- reactant complex of the gas-phase ligand exchange YCp3 + AlH3 → YHCp2 + AlH2Cp, singlet: PW6B95-D3(BJ)//ωB97X-D3(BJ) (remark: not checked against measurements) enthalpy at 298 K relative to the separated reactants -55.0 kJ/mol
- pre-reactive complex of CH3CH(CH3)OH and Cu(acac)2 on the gas-phase protolysis path eliminating acacH to give Cu(CH3CH(CH3)O)(acac), doublet; Hacac: acetylacetone (enol), acac: acetylacetonate: ωB97M-V//ωB97X-D3(BJ) (remark: not checked against measurements) enthalpy at 298 K relative to the separated reactants -40.4 kJ/mol